Calculated properties

Q: What does r2SCAN ΔSCF on r2SCAN+rVV10 geometries give for a surface O atom (bonded to 2 Hf, and to Si of the adsorbate; 0.1 Å above the adsorbate-free surface's top heavy atom) beside reacted SiMe2(NMe2)2 (split into C4H12NSi (on Hf and O) and C2H6N (on Hf)) on bare monoclinic HfO2(-111) (coverage 0.76 per nm²) (remark: its lab check passed, but had no case like this; other products may be lower)?
A: The binding energy E<sub>b</sub> of the oxygen 1s level with respect to the vacuum level of the surface without adsorbates (calibrated to one measured line) is 536.40 eV, the O 1s core-level shift with respect to the substrate line is 0.91 eV, the O 1s BE shift from the substrate line (initial-state part only) is 0.22 eV and the final-state contribution to the O 1s core-level shift relative to the substrate peak is 0.69 eV.

Q: What does binary-encounter-Bethe (BEB) theory on Hartree-Fock orbitals with an ωB97M-V threshold give for gaseous P(OH) (name: hydroxophosphorus) (remark: not checked against measurements)?
A: The total ionization cross section at an incident electron energy of 70 eV is 5.23 Å², the total ionization cross section at an incident electron energy of 100 eV is 5.05 Å², the total ionization cross section at an incident electron energy of 200 eV is 3.98 Å², the total ionization cross section at an incident electron energy of 500 eV is 2.33 Å² and the total ionization cross section at an incident electron energy of 1000 eV is 1.41 Å².

Task: estimate the transition-state theory on optB88-vdW//r2SCAN+rVV10 result for the reaction [C2H3O2]* + MoO2Cl2 → Cl* + [C2H3O2]MoO2Cl* at a full inhibitor layer of acetic acid (bound by AcOH + OH* → C2H3O2* + H2O; 3.9 per nm²), less one molecule per cell, on amorphous Ta<sub>2</sub>O<sub>5</sub> surface bearing 4.7 OH groups per nm² (in-plane cell area 1.27 nm², pressure of the gas 10 Pa) (remark: not checked against measurements; one patch of a glass that a learned potential made; the slab has a lower form; with estimated vibrations).
Answer: log10[k(400 °C)/s⁻¹] for the adsorbed precursor state reacting 7.3

Q: What does r²SCAN give for N on O's site next to a vacancy of O in Si2N2O (Cmc21) (charge -1, atom: O with 2 Si at 1.62 to 1.63 Å, 3.6 Å from the defect)?
A: The ground-state q<sub>Bader</sub>(O) is -1.64 e and the defect-induced change in the Bader charge on oxygen is 0.00 e.

Q: What does HSE06 give for oxygen-vacancy–nitrogen complex near the interface of an amorphous Al<sub>2</sub>O<sub>3</sub> film on amorphous InGaZnO<sub>4</sub> (a-InGaZnO<sub>4</sub> side of interface 2, d = 2.5 Å) (remark: one site in one model; the glass itself may hold the carrier; includes a wider rearrangement of the stack; this method missed its lab check)?
A: The (+2/-1) charge transition level above the VBM of amorphous InGaZnO<sub>4</sub> is 2.03 eV.

Q: What does HSE06 give for oxygen-vacancy–nitrogen complex near the interface of an amorphous HfO<sub>2</sub> film on amorphous In<sub>3</sub>GaZn<sub>2</sub>O<sub>8</sub> (a-HfO<sub>2</sub> side of interface 2, d = 0.0 Å) (remark: one site in one model)?
A: The net spin moment of the cell at charge +1 is 0.00 Bohr magnetons, the nearest-neighbor distance of the N atom, to O, charge state +1 is 1.49 Å and the partial charge of the nitrogen atom from intrinsic atomic orbitals, charge state +1 is -0.60 e.

Q: What does rev-vdW-DF2 give for Si3H8 adsorbed on Ni-terminated δ-Ni2Si(100) (axes b < a < c) (remark: an adsorbate has partly split)?
A: The minimum adsorbate–surface Si–Ni distance is 2.27 Å, the minimum Si-Si bond length between adsorbate and surface is 2.88 Å, the minimum adsorbate–surface H–Ni distance is 1.56 Å, the longest silicon-hydrogen bond length in the adsorbate is 1.77 Å and the longest Si-Si bond length in the adsorbate is 2.87 Å.

Task: estimate the r2SCAN-D4//rev-vdW-DF2 result for solid Mo(C15H22)(CO)3 (C15H22 has SMILES Cc1ccc2c(c1)C(C)(C)CCCC2C) (molecular crystal, space group P212121, 4 formula units per primitive cell, hypothetical packing copied from the Cr analogue) (remark: the same calculation in rev-vdW-DF2 missed its lab check on differences between like compounds).
Answer: electronic sublimation energy (no vibrational corrections) 118.1 kJ mol⁻¹, sublimation enthalpy at 298 K from the static energy with a −2RT correction 113.2 kJ mol⁻¹ and D4 vdW part of the vibrationless sublimation energy 69.7 kJ mol⁻¹

Task: estimate the r²SCAN result for an O atom (bonded to 3 In and 1 Zn; 2.79 Å from the defect) at an O vacancy (charge 0; the missing O was bonded to 4 In; nearest metals In at 2.0 Å, In at 2.1 Å, In at 2.5 Å, In at 2.5 Å and Ga at 3.5 Å) in a-InGaZnO<sub>4</sub> at a low density of 5.53 g/cm³ (remark: not checked against measurements; a learned potential made the glass; with the core hole its sign may differ).
Answer: O 1s BE shift (initial state only) vs. mean O BE of the defect-free film 0.10 eV and O 1s BE shift (initial state only, same atom, defective minus pristine) 0.10 eV

Q: What does r²SCAN give for an additional aluminum atom in the amorphous Zn<sub>2</sub>SiO<sub>4</sub> matrix (charge +3 e, most stable site in each amorphous cell, cell-averaged) (remark: this method missed its lab check; a learned potential made the glass)?
A: The separation of the aluminum atom from its closest neighbor is 1.74 Å.

Q: What does LDA + Landauer transport give for Mn at the Σ17 (410)[001] symmetric tilt grain boundary in fcc Cu (on Cu sites, solute coverage 3.79 atoms/nm²) (remark: the same calculation in r2SCAN missed its lab check on pure metals' clean boundaries; the functionals differ widely on the added resistance; what a magnetic solute adds depends strongly on the functional; may not be converged)?
A: The RA of the spin-up channel alone is 0.294 fΩ m² and the spin-down RA product is 0.497 fΩ m².

Q: What does ωB97M-V/SMD//B3LYP-D4 give for the second transition state in the aqueous cleavage of the Si-O bond of Si(OSiH3)F2-OSiH3 (a cluster model of SiO2) by F⁻ with NH4⁺ (3 further explicit waters, etchant at 1 mol/L, its parts already together, associative path; at this point: Si-O forms)?
A: The Si-O Wiberg bond order (bond to the leaving group) is 0.62, the net atomic charge of the silicon centre from intrinsic atomic orbitals is 1.96 e, the partial charge on the leaving oxygen from intrinsic atomic orbital analysis is -1.00 e and the Wiberg index of the developing Si···O bond is 0.10.

Task: estimate the transition-state theory on r2SCAN+rVV10 result for the reaction MoCl5 → MoCl4* + Cl* at a full inhibitor layer of butyltrihydroxysilane (bound by Si(nBu)(OH)3 → SiC4H11O3* + ½ H2; 5.6 per nm²) on bare TiN(100) (1.78 nm² cell, gas at 10 Pa) (remark: not checked against measurements; a surface atom is drawn up, over an unknown barrier; from a constrained structure, not a true saddle; with estimated vibrations).
Answer: log10 γ (γ = reaction probability per collision) at 400 °C -37.0

Task: estimate the RPBE ΔSCF on r2SCAN+rVV10 geometries result for a C atom (in C8H13Pt; bonded to 3 C and Pt) of the adsorbed product of the step Pt(MeCp)Me3 → Pt(MeCp)Me2* + Me* on Ru(0001)-(2×2) with 0.25 ML of O in hcp sites (coverage 0.99 × 10¹⁴ cm⁻²) (remark: its lab check passed, but had no case like this; the product may have lower forms).
Answer: C 1s binding energy (referenced to the Fermi level, calibrated to one measured line) 284.80 eV

Q: What does r2SCAN+rVV10 give for the reaction SiHCl3(g) → SiHCl2* + Cl* (dissociative adsorption) at two bonded surface atoms (bare Si and bare Si) on otherwise H-covered Si(110) (1.25 nm² cell)?
A: The difference in zero-point energy between the transition state and the adsorbed state is 0.00 eV, the ΔE<sub>ZPE</sub> of the TS with respect to the separated reactants is 0.01 eV, the zero-point vibrational energy (ZPVE) correction to the adsorption energy of the reactant before it reacts is 0.01 eV and the zero-point energy correction to the reaction energy from the separated reactants to the product is 0.04 eV.

Q: What does r²SCAN give for an O atom (bonded to 1 In, 1 Ga and 1 Zn; to 1 In, 1 Ga and 2 Zn without the defect; 2.10 Å from the defect) at an O vacancy holding one H (charge -1; as H on metal; the missing O was bonded to 1 In, 1 Ga and 2 Zn; nearest metals Zn at 1.6 Å, In at 1.6 Å, Zn at 2.1 Å, Zn at 2.4 Å and Ga at 2.9 Å) in amorphous indium gallium zinc oxide with an atomic ratio of In:Ga:Zn = 1:1:4 (remark: such values missed their lab check; a learned potential made the glass; it may ionize in a larger cell; metals trap two of the electrons, and in HSE06 such forms are almost never as stable as charge +1)?
A: The electric quadrupole coupling constant C_Q of the O-17 nucleus is 3.41 MHz and the asymmetry parameter of the nuclear quadrupole interaction is 0.72.